DFT results

Crystal, Symmetry, Case, Functional, Ionisation energy [eV]
SbSe2, C2/m, "two-dimensional crystal, 1 monolayer", DFT (LDA), 5.26
AcGaF6(11-20) surface, R-3m, 10.7 Å thick, DFT-PBEsol, 9.01
CaS2C2O6F6, R-3, "two-dimensional crystal, 2-layer stack", rVV10, 8.02
Pb2HgS3(100) surface, C2/m, 12.0 Å thick, hybrid DFT (HSE06), 4.99